Computed values

At the PBE level, an Y3Si2I(11-20) slab [P-3m1] (6.2 Å thick) shows a work function of 3.09 eV.
According to PBE, a NbMo(110) slab [Pm-3m] (9.1 Å thick) has a work function of 4.40 eV.
At the PBE level, a Sr3CrN3(0001) slab [P6_3/m] (7.9 Å thick) (remark: doubtful) shows a work function of 2.61 eV.
At the PBEsol level, a SrCu2O3(100) slab [Pmmn] (8.0 Å thick) shows a work function of 4.29 eV.
According to LDA, a CaCu2Si2(100) slab [I4/mmm] (8.1 Å thick) has a work function of 4.35 eV.
At the LDA level, a WTiO4(100) slab [Pmma] (7.9 Å thick) shows a work function of 4.90 eV.
According to r2SCAN, the (110) surface of TiNiGe2 [Pmn21] (9.8 Å film) has a work function of 4.52 eV.
At the PBEsol level, a slab cut parallel to the (001) plane of MgCuAl2 (film thickness ~14 Å) shows a work function of 4.29 eV.
According to revPBE, the (110) surface of rock-salt ScBi [Fm-3m] (8.4 Å film) has a work function of 3.65 eV.
At the PBE level, a CoNiCu(11-20) slab [P3m1] (3.7 Å thick) shows a work function of 3.98 eV.
According to AM05, the point defect V(Sb)^0 in a sheet of BiSbS3 (periodic cell with 20 atoms) (remark: doubtful) has a work function of 5.92 eV.
According to PBE, a HfPdSi(001) slab [Pnma] (7.6 Å thick) has a work function of 3.88 eV.
According to PBE, a CoCu(11-20) slab [P-6m2] (8.6 Å thick) has a work function of 3.90 eV.
At the PBE level, a slab cut parallel to the (11-20) plane of CoNiGeSi3 (film thickness ~8 Å) shows a work function of 4.87 eV.
According to PBE, a slab cut parallel to the (0001) plane of Mn3Ir (approx. thickness 8 Å, Al instead of the outermost Mn) has a work function of 4.64 eV.
At the PBEsol level, a slab cut parallel to the (111) plane of YIn3 (approx. thickness 11 Å, Tl instead of the outermost In) shows a work function of 3.88 eV.
At the HSE03 level, a two-dimensional crystal of Hf3SnS4Se2Te2 (remark: doubtful: the step to a band edge, which was taken from another method's bands, may not hold here) shows a work function of 5.38 eV.
At the PBEsol level, a MgSiAs2(11-20) slab [P3m1] (6.0 Å thick) shows a work function of 5.13 eV.
At the PW91 level, a TiGeSi(100) slab [Fdd2] (6.2 Å thick) shows a work function of 4.06 eV.
According to PBEsol, an IrSi2(111) slab [Fm-3m] (16.4 Å thick) has a work function of 5.02 eV.
According to PBE, the (111) surface of NaTl-type LiZn [Fd-3m] (7.1 Å film) has a work function of 2.89 eV.
According to PBE, a NbTiO4(100) slab [I-4m2] (5.9 Å thick) has a work function of 3.77 eV.
At the PBE level, a Pt3Au2Cu(100) slab [C2/m] (17.3 Å thick) shows a work function of 5.26 eV.
According to vdW-DF-C09, a two-dimensional crystal of SiTe2 has a work function of 4.96 eV.
According to PW91, a Mo3Al(010) slab [Immm] (4.4 Å thick) has a work function of 4.46 eV.
According to PBE, a TiVSi4(010) slab [Amm2] (7.0 Å thick) has a work function of 4.50 eV.
According to PBEsol, a HfTiGe2Si2(100) slab [C2] (6.5 Å thick) has a work function of 4.19 eV.
At the PBE+rVV10L level, a (110) film of TiN (about 8 Å thick, with Ta for the outermost Ti) shows a work function of 4.19 eV.
According to LDA, a NiCuAl3(11-20) slab [P-3m1] (8.1 Å thick) has a work function of 4.83 eV.
At the PBE level, the (11-20) surface of FePd [R-3m] (5.4 Å film) shows a work function of 4.42 eV.
According to optB88-vdW, a LiIr3(100) slab [Imm2] (6.7 Å thick) has a work function of 4.20 eV.
According to revPBE, a CrB-type ZrNi(001) slab (12.2 Å thick) has a work function of 3.11 eV.